Calculated properties

compound	case	functional	remark	result
surface reaction MoO2Cl2(a) → MoOCl2(a) + O(a) on the Si termination of tetragonal MoSi2(112) in the presence of 12.1 preadsorbed O atoms per nm²	surface cell area 1.24 nm²	optB88-vdW//rev-vdW-DF2	this method puts whole depositions too far uphill; the surface itself rearranges; an adsorbed state may be short-lived; it may split as it lands; the layer rearranges into a higher form than its reference, and a lower one may exist; the layer has a lower arrangement that the search missed; may include a further rebuilding of the surface	reaction energy at infinite separation of the adsorbed species 1.43 eV
O-covered TiN(111) (1 ML O in the sites the next N layer would occupy), 1/3 of the O carrying H	reaction O-H* + HfCp(OMe)3 → O-Hf(C5H5)(OMe)2* + MeOH (with further changes of bonds; HfCp(OMe)3 = (cyclopentadienyl)trimethoxohafnium), 0.93 nm² supercell	RPBE//r²SCAN+rVV10	not checked against measurements; other bonds change too	energy of the separated products relative to the separated reactants 0.25 eV; energy required to desorb the gaseous product -0.34 eV
the reaction Rh(CH3CH(CH2)CH3)F2* → RhF2* + CH3CH(CH2)CH3* on Al/Rh-terminated RhAl(110)	-	RPBE//rev-vdW-DF2	this method puts whole depositions too far uphill	reaction energy at infinite separation of the adsorbed species 0.46 eV
CoCl_ad → Co_ad + Cl_ad on CoAl (110) (Al/Co termination)	-	RPBE//rev-vdW-DF2	this method puts whole depositions too far uphill; the program warned about an electronic state; may include the slab's own magnetism	reaction energy at infinite separation of the adsorbed species 0.27 eV
surface reaction between MoCl4* and AlH2* giving AlH2Cl* and MoCl3* on molybdenum (110)	-	rev-vdW-DF2	this method puts whole depositions too far uphill	reaction energy at infinite separation of the adsorbed species 0.44 eV
a-SiO2 (4.1 OH/nm²)	reaction O-H* + Ru(EtCp)2 → O-Ru(EtCp)* + EtCpH (Ru(EtCp)2 = bis(ethylcyclopentadienyl)ruthenium) at a full inhibitor layer of (3-aminopropyl)triethoxysilane (bound by APTES + H* → SiC7H18NO2* + C2H6O; 1.4 per nm²), 1.45 nm² supercell	ωB97M-V//r²SCAN+rVV10	not checked against measurements; one patch of a glass that a learned potential made; the slab has a lower form	ΔE, separated reactants → adsorbed products 1.18 eV
vitreous Al2O3	reaction Al-O + H2 → Al-H + H-O of one molecule with one Al-O bond, for one 1.72 Å Al–O bond chosen for its low-energy transition state, attacked Al coordinated by 4 O, leaving O by 3 Al, Al–O–Al angles 127° and 148° to that bond	rev-vdW-DF2 on r²SCAN+rVV10 geometries	the same calculation in r2SCAN+rVV10 missed its lab check on reaction energies; a learned potential made the glass; other bonds change too; the search is unsure in glasses with a metal; the attacked bond doesn't fully break; includes a lasting rearrangement of the glass	energy of the product minus that of the free molecule plus the empty glass 1.00 eV
*AlH2(CH3) → *AlH(CH3) + *H on RuAl(100) (Al-terminated)	-	RPBE//rev-vdW-DF2	this method puts whole depositions too far uphill	reaction energy at infinite separation of the adsorbed species 0.75 eV
reaction chain-C6* → 2 CCC* on Si-terminated IrSi(011) (axes b < a < c)	chain-C6: a chain of bare carbon atoms	RPBE//rev-vdW-DF2	not checked against measurements	reaction energy at infinite separation of the adsorbed species 1.13 eV
decomposition of CH3NCH2* into CH3NCH* and H* over Ni/Si-terminated NiSi(010) (lattice constants ordered b < a < c)	-	r²SCAN+rVV10//rev-vdW-DF2	not checked against measurements	reaction energy at infinite separation of the adsorbed species 0.21 eV
dissociation of adsorbed CH2CHCH2O into adsorbed CHCHCH2O and H on Co(0001)	-	rev-vdW-DF2	not checked against measurements	reaction energy at infinite separation of the adsorbed species 0.05 eV
fluorinated anatase TiO2(101), with 5.2 terminal F and 5.2 bridging F per nm²	etch step *TiF2 + HCl(g) → *TiF2-Cl + H (on 1 F) (HCl splitting its H-Cl bond), 1.16 nm² cell	r²SCAN+rVV10	not checked against measurements; other bonds change too; the product isn't quite the equation's	reaction energy ΔEr (product relative to isolated reactants) 0.01 eV